DFT results

rev-vdW-DF2 gives hexagonal GeSb₄Te₇ (remark: doubtful: the gap is so narrow that the bands may be crossed or inverted) a computed VBM–CBM gap of 0.10 eV. Experiment gives GeSb4Te7 (amorphous) an optical gap of 0.5 eV (film, optical transmission).
DFT (PBE) gives rhombohedral HfNbO₄ (space group R3̄m, No. 166) a softest optical mode frequency at q = 0 (negative if unstable) of 93.56 1/cm.
DFT (PBEsol) gives orthorhombic La₂ZrTiO₇ (space group Cmc2₁, No. 36) (+1% uniaxial strain parallel to [100]) a computed minimum direct energy gap of 2.911 eV.
DFT (PBE) predicts that cubic Zr₆Mn₇Al₁₆ (space group Fm3̄m, No. 225) has an a-axis lattice constant of 12.30 Å.
DFT (PBE) gives hexagonal SnC (space group P6₃mc, No. 186) (initial structure: P63mc, variant 2) a relative energy E_rel (reference: R3m structure) of -1.02 meV/atom.
DFT (PBEsol) gives rhombohedral LiVF₃ (space group R3̄, No. 148) ((0001) in-plane biaxial strain of -1.5%) a net spin moment of 0.00 μB/atom.
DFT (PBE) predicts that ZrWO5 (space group I4mm) (remark: doubtful) has a m_h* (harmonic average over directions) of 1.630 m_0.
DFT (r2SCAN) gives SrCaCu2Se4 (space group P4/mmm) an average DOS within approximately ±0.2 eV of the Fermi level of 0.291 states/eV per atom.